## amorphous mixed oxide of indium, gallium and zinc in the atomic proportions 1:4:1, O atom (bonded to 2 Ga and 1 Zn; 3.36 Å from the defect) at an O vacancy holding one H (charge -1; as H on metal; the missing O was bonded to 3 Ga; nearest metals Ga at 1.8 Å, Ga at 2.0 Å, Ga at 2.3 Å, In at 2.8 Å and Ga at 2.9 Å)
HSE06 on r2SCAN geometries results
remark: such values missed their lab check; a learned potential made the glass; metals trap two of the electrons, and in HSE06 such forms are almost never as stable as charge +1; includes a lasting rearrangement of the glass
NQCC C_Q for ¹⁷O: 4.58 MHz

## amorphous mixed oxide of indium, gallium and zinc in the atomic proportions 3:1:2, O atom (bonded to 2 In and 1 Zn; to 3 In and 1 Zn without the defect; 3.89 Å from the defect) at interstitial H (charge +1; as a hydroxyl; nearest metals In at 2.6 Å, In at 2.7 Å, In at 2.8 Å, Ga at 2.8 Å and In at 2.9 Å)
DFT-r2SCAN results
remark: such values missed their lab check; a learned potential made the glass
NQCC C_Q for ¹⁷O: 4.01 MHz
η (EFG): 0.26

## amorphous mixed oxide of indium, gallium and zinc in the atomic proportions 5:1:3, O atom (bonded to 2 In and 1 Zn; 2.90 Å from the defect) at an O vacancy holding one H (charge -1; as H on metal; the missing O was bonded to 2 In, 1 Ga and 1 Zn; nearest metals In at 1.8 Å, In at 1.9 Å, In at 2.7 Å, In at 3.3 Å and Ga at 3.6 Å)
HSE06 on r2SCAN geometries results
remark: such values missed their lab check; a learned potential made the glass; it may ionize in a larger cell; metals trap two of the electrons, and in HSE06 such forms are almost never as stable as charge +1
NQCC C_Q for ¹⁷O: 3.60 MHz

## InGaZnO₄ (amorphous), O atom (bonded to 2 In, 1 Ga and 1 Zn; 3.33 Å from the defect) at interstitial H (charge +1; as a hydroxyl; nearest metals Ga at 2.5 Å, Zn at 2.5 Å, Zn at 2.7 Å, Ga at 2.8 Å and Ga at 3.0 Å)
LAK on r2SCAN geometries results
remark: such values missed their lab check; a learned potential made the glass; includes a lasting rearrangement of the glass
NQCC C_Q for ¹⁷O: -2.77 MHz

## amorphous mixed oxide of indium, gallium and zinc in the atomic proportions 1:3:6, O atom (bonded to 2 Ga and 1 Zn; 3.44 Å from the defect) at an O vacancy holding one H (charge -1; as H on metal; the missing O was bonded to 1 In and 2 Zn; nearest metals Zn at 1.8 Å, In at 2.1 Å, Zn at 2.8 Å, Zn at 2.8 Å and Zn at 3.0 Å)
LAK on r2SCAN geometries results
remark: such values missed their lab check; a learned potential made the glass; it may ionize in a larger cell; metals trap two of the electrons, and in HSE06 such forms are almost never as stable as charge +1
NQCC C_Q for ¹⁷O: 4.71 MHz

## amorphous In-Ga-Zn oxide (In:Ga:Zn = 2:1:1), O atom (bonded to 3 In and 1 Zn at 2.02 to 2.52 Å), defect-free, quenched sample 2
DFT-r2SCAN results
remark: such values missed their lab check; a learned potential made the glass
NQCC C_Q for ¹⁷O: 3.28 MHz
η (EFG): 0.05

## amorphous oxide of Ga and Zn in the atomic ratio 5:1, O atom (bonded to 3 Ga; 3.00 Å from the defect) at interstitial H (charge -1; as a hydroxyl; nearest metals Ga at 2.5 Å, Ga at 2.6 Å, Ga at 2.6 Å, Ga at 2.7 Å and Ga at 2.8 Å)
LAK on r2SCAN geometries results
remark: such values missed their lab check; a learned potential made the glass; metals trap two of the electrons, and in HSE06 such forms are almost never as stable as charge +1
NQCC C_Q for ¹⁷O: 4.11 MHz

## amorphous mixed oxide of indium, gallium and zinc in the atomic proportions 4:2:3, O atom (bonded to 2 In and 2 Zn at 1.98 to 2.16 Å), undefected host, quenched structure no. 2
HSE06 on r2SCAN geometries results
remark: such values missed their lab check; a learned potential made the glass
NQCC C_Q for ¹⁷O: 2.77 MHz

## amorphous oxide of In and Zn in the atomic ratio 1:3, O atom (bonded to 1 In and 3 Zn; to 1 In and 4 Zn without the defect; 3.80 Å from the defect) at an O vacancy holding one H (charge -1; as H on metal; the missing O was bonded to 1 In and 3 Zn; nearest metals In at 1.4 Å, Zn at 1.8 Å, Zn at 2.1 Å, Zn at 2.7 Å and Zn at 3.3 Å)
HSE06 on r2SCAN geometries results
remark: such values missed their lab check; a learned potential made the glass; it may ionize in a larger cell; metals trap two of the electrons, and in HSE06 such forms are almost never as stable as charge +1
NQCC C_Q for ¹⁷O: 2.44 MHz

## amorphous mixed oxide of indium, gallium and zinc in the atomic proportions 2:3:1, O atom (bonded to 3 Ga and 1 Zn; to 2 Ga and 1 Zn without the defect; 3.88 Å from the defect) at an O vacancy holding one H (charge -1; as H on metal; the missing O was bonded to 1 In and 2 Ga; nearest metals Ga at 1.6 Å, Ga at 2.2 Å, In at 2.5 Å, Ga at 2.7 Å and Ga at 3.5 Å)
DFT-r2SCAN results
remark: such values missed their lab check; a learned potential made the glass; it may ionize in a larger cell; metals trap two of the electrons, and in HSE06 such forms are almost never as stable as charge +1; the sign means little, as η is near 1
NQCC C_Q for ¹⁷O: 2.33 MHz
η (EFG): 0.96

## amorphous mixed oxide of indium, gallium and zinc in the atomic proportions 1:1:2, O atom (bonded to 4 In; 3.47 Å from the defect) at interstitial H (charge +1; as a hydroxyl; nearest metals Zn at 2.2 Å, Zn at 2.5 Å, Zn at 2.5 Å, In at 2.7 Å and Zn at 3.1 Å)
LAK on r2SCAN geometries results
remark: such values missed their lab check; a learned potential made the glass
NQCC C_Q for ¹⁷O: 1.85 MHz

## amorphous mixed oxide of indium, gallium and zinc in the atomic proportions 4:1:1, O atom (bonded to 3 In and 1 Ga at 2.05 to 2.42 Å), undefected host, quenched structure no. 3
r2SCAN with semicore states results
remark: such values missed their lab check; a learned potential made the glass
NQCC C_Q for ¹⁷O: -2.65 MHz

## amorphous mixed oxide of indium, gallium and zinc in the atomic proportions 2:1:2, O atom (bonded to 3 In and 1 Zn; 2.59 Å from the defect) at an O vacancy holding two H (charge 0; as two H on metals; the missing O was bonded to 3 In and 1 Ga; nearest metals Ga at 1.9 Å, In at 2.3 Å, In at 2.6 Å, In at 2.6 Å and Ga at 3.3 Å)
LAK on r2SCAN geometries results
remark: such values missed their lab check; a learned potential made the glass
NQCC C_Q for ¹⁷O: -1.72 MHz

## amorphous mixed oxide of indium, gallium and zinc in the atomic proportions 2:2:1, O atom (bonded to 2 In and 2 Zn at 1.93 to 2.31 Å), undefected host, quenched structure no. 1
r2SCAN with semicore states results
remark: such values missed their lab check; a learned potential made the glass
NQCC C_Q for ¹⁷O: 3.01 MHz

## amorphous oxide of In and Zn in the atomic ratio 1:1, O atom (bonded to 2 In and 2 Zn; 3.40 Å from the defect) at interstitial H (charge +1; as a hydroxyl; nearest metals Zn at 2.4 Å, Zn at 2.6 Å, In at 2.6 Å, In at 2.8 Å and In at 3.0 Å)
LAK on r2SCAN geometries results
remark: such values missed their lab check; a learned potential made the glass
NQCC C_Q for ¹⁷O: 2.38 MHz

## amorphous In-Ga oxide (In:Ga = 1:5), O atom (bonded to 1 In and 2 Ga at 1.87 to 2.13 Å), defect-free, quenched sample 2
LAK on r2SCAN geometries results
remark: such values missed their lab check; a learned potential made the glass
NQCC C_Q for ¹⁷O: 6.17 MHz